Simulation summary

Compound, System, Method, Remark, Result
amorphous In-Ga oxide (In:Ga = 3:1), "Ga atom (bonded to 4 O; 3.30 Å from the defect) at interstitial H (charge -1; as a hydroxyl; nearest metals In at 2.7 Å, In at 2.7 Å, In at 2.7 Å, Ga at 2.8 Å and In at 3.2 Å)", r²SCAN, "not checked against measurements; a learned potential made the glass; metals trap two of the electrons, and in HSE06 such forms are almost never as stable as charge +1; includes a lasting rearrangement of the glass; without the cell's charged background, about 0.2 eV higher per unit of positive charge; with the core hole its sign may differ", "Ga 1s binding energy shift in the initial-state approximation, relative to the Ga mean in the pristine film 0.25 eV; initial-state ΔBE(Ga 1s) vs. the same atom without the defect 0.17 eV"
clean TiN(100) surface, "(2,4-dimethylpentadienyl)(ethylcyclopentadienyl)ruthenium adsorbed on a full inhibitor layer of acetic acid (bound by AcOH → C2H3O2* + ½ H2; 5.6 per nm²), less one molecule per cell,, 1.78 nm² cell, gas at 10 Pa", transition-state theory on r²SCAN+rVV10, not checked against measurements; with estimated vibrations, "log10(equilibrium coverage) of the molecularly adsorbed species at 250 °C, as a fraction of sites and with reactions neglected -3.5"
the reaction RhF6* + BH2* → RhF5* + BH2F* on Rh(111), -, optB88-vdW//rev-vdW-DF2, the same calculation in rev-vdW-DF2 missed its lab check; further bonds break past the saddle, Ea relative to separately adsorbed reactants 0.34 eV
the product complex of the gas-phase ligand exchange PtF6 + AlCl3 → PtClF5 + AlCl2F, triplet, ωB97M-V//ωB97X-D3(BJ), not checked against measurements; strong spin-orbit coupling is left out, 298 K enthalpy referenced to the isolated reactants -291.2 kJ/mol